Calculated properties

Q: What does ωB97X-D3(BJ) give for gaseous Ta(OOH)Br4?
A: The net dipole moment is 2.41 D.

Task: estimate the r2SCAN result for HfO2/GaN(0001) interface with a nearby oxygen vacancy (a-HfO2/GaN(000-1) N-face, interface 2, 1.9 Å into the a-HfO2, site bonded to 2 Hf, EF = E_VBM(GaN), O2 molecule reference) (remark: one site in one model; a nearby site is lower; a lower state of another sort isn't counted; includes a wider rearrangement of the stack; not converged with the cell's size; a lower structure may be missing; not checked against measurements).
Answer: formation energy for a defect charge of +2 1.10 eV

Q: What does r2SCAN+rVV10 give for a regular Zr-O bond near the o-Hf0.5Zr0.5O2(100)/a-SiO2 interface (0.6 Å into the orthorhombic Hf0.5Zr0.5O2 from interface 1, total charge 0, reaction: Zr-O + H2O → Zr-OH + H-O) (remark: one path at one site in one model; a route with other bond changes is lower; not checked against measurements)?
A: The barrier for the forward reaction is 0.29 eV and the activation energy of the reverse reaction is 0.65 eV.

Q: What does r2SCAN+rVV10//rev-vdW-DF2 give for AlClI on the Al-terminated (100) surface of NiAl (remark: the same calculation in rev-vdW-DF2 missed its lab check; some starts fell apart, so it may be short-lived)?
A: The E_form using solid Al and HCl, HI and H2 gases as references is -3.92 eV.

Task: estimate the r2SCAN+rVV10//rev-vdW-DF2 result for the reaction CH3CH(CH3)OH* → CH3CH(CH3)O* + H* on Ru(0001) precovered with 1.9 (Cp) per nm² (1.59 nm² cell) (remark: the same calculation in rev-vdW-DF2 missed its lab check on clean surfaces' barriers; any barrier to entering the layer is left out).
Answer: energy of the activated complex relative to the reactant in the gas phase -0.26 eV

Q: What does r2SCAN+rVV10 give for the band of the umbrella of CH3 bonded to N (mixed with the antisymmetric deformation of CH3 bonded to Si; 2 modes per cell) at the reacting site after the step SiMe3(NMe2) → SiMe3* + NMe2* on bare Cu(111) (0.9 nm² cell) (remark: such values missed their lab check in r2SCAN+rVV10; the product may have lower forms)?
A: The harmonic vibrational frequency of the band's lowest mode is 1419 cm-1 and the ν̃_harm of the band's highest-wavenumber component is 1447 cm-1.

Task: estimate the HSE06+rVV10 on r2SCAN+rVV10 geometries result for one Pb atom on a free-standing 1H-MoS2 sheet with an O impurity on one S site of the upper surface (adsorbed from above, 81-atom sheet supercell).
Answer: highest occupied molecular orbital (HOMO) energy with respect to the vacuum on the atom's side of the sheet -4.44 eV and LUMO level, with the atom-side vacuum level as zero -4.11 eV

Q: What does rev-vdW-DF2 give for an ordered monolayer of the carboxylic acid C8H8O2 (R-COOH → RCOO* + ½ H2, R = benzyl) on pristine W(110) (coverage 4.04 molecules nm⁻², 2 per surface cell) (remark: this kind of calculation missed its lab check; such tilts were far too large)?
A: The avg. tail tilt vs. surface normal is 65.5 deg.

Task: estimate the r2SCAN result for Pmc2₁ MgZnO2 with an In-for-Zn substitution level of 3.12% (6.6×10²⁰ cm⁻³) (ordered alloy phase, periodic dopants in the neutral charge state, undoped r2SCAN lattice vectors, spin-orbit effects omitted) (remark: the same calculation in HSE06 missed its lab check).
Answer: conductivity effective mass along a for the undoped host with rigid bands filled to the same electron concentration 0.429 m₀, rigid-band optical effective mass of the undoped host along the b axis at the same electron density 0.448 m₀ and optical effective mass for E ∥ c (pure host, rigid bands, equal electron count) 0.439 m₀

Q: What does LAK on r2SCAN geometries give for an In atom (bonded to 5 O; 3.66 Å from the defect) at interstitial H (charge +1; as a hydroxyl; nearest metals Zn at 2.4 Å, In at 2.7 Å, In at 2.7 Å, Zn at 2.9 Å and Zn at 3.0 Å) in amorphous 2:1:3 indium-gallium-zinc oxide (remark: such values missed their lab check, which had only other elements; a learned potential made the glass; the sign means little, as η is near 1)?
A: The ¹¹⁵In NMR quadrupolar coupling parameter C_Q is 118 MHz.

Q: What does HSE06 give for Mo in an interstitial position (Mo_i) in Al7BN8 in #8 (atomically ordered alloy) (remark: a lower state may be missing; a charge may not be stable; the carriers may be the host's own; this method missed its lab check)?
A: The minimum stable charge q_min is -3 e.

Q: What does binary-encounter-Bethe (BEB) theory on G0W0 levels//ωB97X-D3(BJ) give for gaseous [CuCl]2 (name: copper monochloride dimer) (remark: not checked against measurements)?
A: The electron-impact TICS at 10 eV is 0.0696 Å², the electron-impact TICS at 12 eV is 0.600 Å², the electron-impact TICS at 15 eV is 2.14 Å², the electron-impact TICS at 20 eV is 4.62 Å², the electron-impact TICS at 30 eV is 8.12 Å² and the electron-impact TICS at 50 eV is 11.6 Å².

Task: estimate the RPBE on rescaled r2SCAN geometries result for S in an interstitial position (S_i) in tungsten disilicide in #139 (in equilibrium with H2S and H2 at 1 bar each, compound phases excluded) (remark: not checked against measurements).
Answer: common logarithm of the equilibrium S-to-host atom ratio in solid solution at 100 °C -96.6, common logarithm of the equilibrium S-to-host atom ratio in solid solution at 400 °C -54.8 and common logarithm of the equilibrium S-to-host atom ratio in solid solution at 800 °C -35.4

Q: What does optB86b-vdW on r2SCAN geometries give for vacancy-mediated migration of Ga in zirconium disilicide in #63 (substitutional on the Si site, bound to V_Si, lattice parameters c < a < b) (remark: the same calculation in r2SCAN missed its lab check)?
A: The activation energy for diffusion with a frozen-in vacancy concentration is 1.19 eV.

Task: estimate the LDA result for tetragonal (P42/nmc) ZrO2 (clamped to the polar phase's (011) plane at +2% biaxial strain, in its own lowest orientation) (remark: the same calculation in r2SCAN+rVV10 missed its lab check).
Answer: ΔE relative to the polar Pca2_1 film 40.4 meV per formula unit

Q: What does PBEsol give for the band of the Si-H stretch of SiH bonded to three Si (one mode per cell) at the reacting site before the step Cl* + H* → HCl(g) (at the two atoms of one dimer (Si-Cl and Si-H)) on otherwise clean Si0.75Ge0.25(001)-2×1 (2.4 nm² surface cell) (remark: not checked against measurements; rough, from few k-points)?
A: The in-plane IR intensity per cell (x + y) is 17 km/mol.

Q: What does rev-vdW-DF2 give for Al(CH3)2/Al3Sc(111) (Al/Sc termination, acac precoverage 2.5 × 10¹⁴ cm⁻²) (2.03 nm² cell, acac: acetylacetonate) (remark: this method missed its lab check on clean surfaces; the clean surface's cell may differ in width; it binds differently on the clean surface)?
A: The E_ads − E_ads(clean surface), positive if weaker is -0.23 eV.

Q: What does optB88-vdW//rev-vdW-DF2 give for the elementary step Al(CH3)2Cl* → Al(CH3)2* + Cl* on CoAl(110) (Al/Co termination, CH3 precoverage 6.6 nm⁻²) (supercell area of 0.91 nm²) (remark: the same calculation in rev-vdW-DF2 missed its lab check on clean surfaces' barriers; the barrier may be too high, as the path starts above the reactants' lowest state; the saddle has no imaginary mode on a rigid slab; the layer rearranges into a higher form than its reference, and a lower one may exist; any barrier to entering the layer is left out)?
A: The energy of the activated complex relative to the reactant in the gas phase is 0.21 eV.

Q: What does TASK give for substitutional F on the N site near the interface of Al2O3 on GaN(0001) (distance from interface 1 4.7 Å, within GaN, (0001) Ga-face in contact with Al2O3) (remark: one site in one model; the same calculation in HSE06 missed its lab check)?
A: The +2/0 CTL relative to the GaN VBM is 2.34 eV.

Q: What does PBEsol give for the polar Pca2₁ phase of Hf0.5Zr0.5O2 doped with N on 3.12% of anion sites and compensated by vacancies on 1.56% of O sites ((111) film, equibiaxial strain -2%, one SQS realization, cell contents Hf16Zr16O61N2) (remark: not checked against measurements)?
A: The calculated band-gap energy (counting any defect levels) is 3.34 eV.

Task: estimate the RPBE ΔSCF on r2SCAN+rVV10 geometries result for a Br atom (bonded to Ti, and to Rh of the surface) of intact adsorbed TiBr4 on pristine Rh(111) (adsorbed at a surface density of 1.01 × 10¹⁴ per cm²) (remark: not checked against measurements; partly dissociated, with a bond stretched by over 18%).
Answer: Br 3d5/2 BE shift (after adding the work function of the surface without adsorbates, reference: Br attached to Ti in TiBr4 vapor) -2.12 eV

Q: What does HSE06 give for a Si–vacancy defect pair (SiHf–VO) in hafnium silicate in #141 (ground-state configuration in each charge state) (remark: the supercell may bias an open shell's anisotropy; not checked against measurements)?
A: The linear strain dependence of the formation energy under in-plane biaxial tension on (001), defect charge -1, Fermi level pinned at the valence band edge is 20 meV/%, the strain sensitivity of the defect formation energy under [100] uniaxial tensile stress, signed minimum over orientations (q = -1, Fermi level at VBM) is -19 meV/% and the maximum strain derivative of the defect formation energy over orientations, uniaxial tension along [100], charge state -1, Fermi level at the VBM is 38 meV/%.

Task: estimate the r2SCAN-D4/SMD//B3LYP-D4 result for acid hydrolysis of the Si–O bond in the low-k organosilicate cluster model Si(CH3)(OH)2-OSiH3 by aqueous H3O⁺ (no added explicit water, 1 mol L⁻¹ etchant, associative reaction path) (remark: this method missed its lab check; with so few waters the barrier may be far off).
Answer: free energy of activation ΔG_act (25 °C, max. rise from reactants or any prior minimum) 80.4 kJ/mol and log10 of the Eyring rate constant per bond (s⁻¹) at 25 °C and 1 M etchant -1.3

Task: estimate the rev-vdW-DF2 result for the band of the antisymmetric N-H stretch of weakly hydrogen-bonded NH2 bonded to Hf and Si (the lower in wavenumber of 2 such; one mode per cell) at the reacting site after the step N-HfCl2(NH2)* + NH3 → N-HfCl(NH2)2* + HCl (earlier: HfCl4 binds at N-H and loses Cl as HCl, then NH3 replaces the grafted group's Cl with NH2, releasing HCl) on β-Si3N4(0001) with 6.0 NH2 and 6.0 NH per nm² (1.5 nm² cell) (remark: the product may have lower forms).
Answer: mean bond distance of the stretching bonds 1.025 Å

Task: estimate the r2SCAN+rVV10 result for CO adsorbed on zinc-blende ZnS(110), with one H2S for each top Zn, a third of them split into SH and H (molecularly adsorbed at 0.82 per nm²) (remark: the surface is metastable, as it has a lower form).
Answer: net atoms-in-molecules (Bader) charge on the adsorbate -0.01 e and VL shift upon adsorption -0.01 eV

Task: estimate the optB86b-vdW on r2SCAN geometries result for Sc on Si's site in Ni2Si in Pnma (remark: not checked against measurements).
Answer: solution energy of Sc relative to bulk Sc and bulk Si 0.44 eV

Task: estimate the rev-vdW-DF2 result for H loss from SiH3Cl* to give SiH2Cl* and H* on the Si-terminated (111) facet of CoSi2 already carrying 9.9 Cl adatoms per nm² (supercell area of 1.12 nm²) (remark: this method missed its lab check on clean surfaces' barriers; the layer has a lower arrangement that the search missed; the surface itself rearranges; the layer rearranges into a higher form than its reference, and a lower one may exist; may include a further rebuilding of the surface; DFT didn't follow the whole path; the clean surface's value is doubtful).
Answer: transition-state destabilisation relative to the clean surface, both energies referenced to the gas (positive = less stable) 1.31 eV

Q: What does harmonic transition-state theory on optB88-vdW//rev-vdW-DF2 give for CH2CCHCHCHCHCC* → CCHCHCHCHCC* + CH2* on the Al/Cu-terminated θ-CuAl2(101) surface (remark: the same calculation in rev-vdW-DF2 missed its lab check on barriers; a much lower path may exist)?
A: The log10(k1/s⁻¹), forward step, T = 200 °C is -2.9, the log10(k1/s⁻¹), forward step, T = 300 °C is 0.2, the log10(k1/s⁻¹), forward step, T = 400 °C is 2.3 and the log10(k_rev/s⁻¹) at 300 °C, per site at unit coverages is 3.6.

Task: estimate the r2SCAN on r2SCAN+rVV10 geometries result for the reaction Si-CH3 + HBr → Si-Br + CH4 of one molecule with one Si-CH3 bond in hydrogenated amorphous silicon carbide (SiC:H) with 42% H (modelled as Si40C44H60) (at one 1.86 Å bond picked as typical, with the attacked Si bonded to 4 C, and the leaving C to 3 H and 1 Si at angles of 107°, 113° and 114° to the bond) (remark: not checked against measurements; the glass is a bond-switching model).
Answer: energy of the pre-reaction complex relative to the gas-phase molecule and the bare glass 0.43 eV

Task: estimate the rev-vdW-DF2//r2SCAN+rVV10 result for adsorbed TaCl5 on clean AlN(10-10) (coverage 1.08 per nm², reacted: split into TaCl4 (on Al and N) and Cl (on Al), 1 Ta-Cl bond opened) (remark: not checked against measurements; other products may be lower).
Answer: reactive adsorption energy E_ads vs. gas-phase adsorbate (more negative = stronger binding) -5.42 eV

Q: What does r2SCAN give for an O atom (bonded to 2 In and 1 Ga; 3.26 Å from the defect) (the lower in shift of 2 such) at two interstitial H from a split H2 (charge 0; as one H on metal and a hydroxyl; the metals nearest to either H are In at 1.9 Å, In at 2.4 Å, Ga at 2.4 Å, In at 2.5 Å and In at 2.9 Å) in amorphous In-Ga-O with In:Ga = 3:1 (remark: not checked against measurements; a learned potential made the glass; with the core hole its sign may differ)?
A: The O 1s binding energy shift in the initial-state approximation, relative to the O mean in the pristine film is -0.07 eV and the O 1s binding energy shift in the initial-state approximation, relative to the same atom without the defect is -0.06 eV.

Q: What does r2SCAN give for Cu at the Ir/β-Si3N4 coincidence phase boundary, (111) plane of Ir against (0001) plane of β-Si3N4 (area per solute 1.60 nm², supercell with 25:3 surface cells, rotation angle 30°, in-plane strains in Si3N4 of 3.2% and 3.2%) (remark: this method missed its lab check; an idealized interface, with no sites tried inside the Si3N4; the fracture surfaces are metastable; includes a transfer of charge that parted faces wouldn't have)?
A: The solute-induced change in the work of separation per solute atom in the Rice-Wang model, solute on the Si3N4 side after fracture (negative = embrittling) is 0.91 eV and the change in ideal work of separation per unit area on solute segregation, solute remaining on the Si3N4 surface is 0.09 J/m².